Simulation summary

## Zr2WTi2C5 in #160, neutral W vacancy defect, pure-element reservoirs, 40-atom supercell
PBEsol results
defect formation energy: 4.8 eV

## ZnPS3, neutral S vacancy defect (site 2 of 3) in a sheet, pure-element reservoirs, 30-atom supercell
r2SCAN results
defect formation energy: 1.5 eV

## Sr2BiF2 in #139, neutral Bi vacancy defect, pure-element reservoirs, 25-atom supercell
PBEsol results
defect formation energy: 1.4 eV

## Ti5NbAl2C4 in P3m1, neutral C vacancy (site 4 of 4), 48-atom cell, from the pure elements
PET-OMAD-S (machine-learned potential) results
defect formation energy: 2.5 eV

## SrZnSbF in #129, neutral Sb vacancy defect, pure-element reservoirs, 32-atom supercell
r²SCAN+D3(BJ)-ATM results
remark: doubtful
defect formation energy: 2.2 eV

## In4BiTe3 in I4/mmm, neutral Te vacancy (site 2 of 2), 32-atom cell, from the pure elements
r²SCAN+SOC results
remark: doubtful: it includes the strain energy of another functional's geometry
defect formation energy: 1.6 eV

## MnFe3B4 in #25, neutral O interstitial defect, pure-element reservoirs, 32-atom supercell
r2SCAN results
defect formation energy: 3.7 eV

## KLiMgO2 in C2/m, neutral Li-on-K antisite, 30-atom cell, from the pure elements
PBEsol+D3(BJ) results
remark: doubtful: it includes the strain energy of another functional's geometry
defect formation energy: 0.5 eV

## Ti5Co4Pd in #123, neutral Ti vacancy defect (site 3 of 3), pure-element reservoirs, 40-atom supercell
PBEsol results
defect formation energy: 2.1 eV

## Ba2SrPd9 in C2/m, neutral Ba vacancy, 36-atom cell, from the pure elements
r2SCAN results
defect formation energy: 2.9 eV

## Hf5Co2Au in #140, neutral Au antisite on the Co site, pure-element reservoirs, 32-atom supercell
PBEsol results
defect formation energy: 0.1 eV

## La2Rh4AlGe3 in P-4m2, neutral Al interstitial, 30-atom cell, from the pure elements
PBEsol results
defect formation energy: 1.8 eV

## SrAl in #63, neutral Al vacancy defect (10-fold site), supercell size: 32 atoms, chemical potential limit: Al-rich
PBEsol results
defect formation energy: 1.1 eV

## LaAg4Sn in F-43m, neutral Sn-on-Ag antisite, 24-atom cell, from the pure elements
PBEsol results
defect formation energy: 0.3 eV

## ZrTi3C3N in R3m, neutral Zr vacancy, 32-atom cell, from the pure elements
r2SCAN results
defect formation energy: 6.5 eV

## In3Sn5 in #47, neutral Sn antisite on the In site (next to 2 In and 10 Sn), supercell size: 32 atoms, chemical potential limit: Sn-rich
r2SCAN results
remark: doubtful: it includes the strain energy of another functional's geometry
defect formation energy: 0.7 eV

## In5Ga3P6As2 in Pm, neutral Ga-on-In antisite (site 2 of 5), 32-atom cell, from the pure elements
LDA results
remark: doubtful: it includes the strain energy of another functional's geometry
defect formation energy: -0.1 eV

## CdZnSe2 in C2, neutral Zn vacancy (site 1 of 3), 36-atom cell, from the pure elements
r²SCAN+D3(BJ)-ATM results
remark: doubtful: it includes the strain energy of another functional's geometry
defect formation energy: 3.8 eV

## MgCdS2 in R3m, neutral S vacancy (next to 4 Mg), 32-atom cell, from the pure elements
LDA results
remark: doubtful: it includes the strain energy of another functional's geometry
defect formation energy: 4.4 eV

## TiMoSeTe3 in #2, neutral Cu interstitial defect, pure-element reservoirs, 24-atom supercell
r²SCAN+rVV10 results
defect formation energy: 0.1 eV

## Mg2Rh2Al in #127, neutral Rh antisite on the Al site, pure-element reservoirs, 40-atom supercell
r²SCAN+rVV10 results
remark: doubtful: it includes the strain energy of another functional's geometry
defect formation energy: 2.4 eV

## ordered ZrPdAgIn0.5Al0.5 in #115, neutral In vacancy defect, pure-element reservoirs, 32-atom supercell
PET-OMAD-S (machine-learned potential) results
defect formation energy: 2.5 eV

## Y2LuAlO6 in #148, neutral O vacancy defect, pure-element reservoirs, 30-atom supercell
PBEsol results
defect formation energy: 6.6 eV

## ordered GaAs0.25Sb0.75 in #115, neutral Sb antisite on the As site, pure-element reservoirs, 32-atom supercell
LDA results
remark: doubtful: it includes the strain energy of another functional's geometry
defect formation energy: 0.1 eV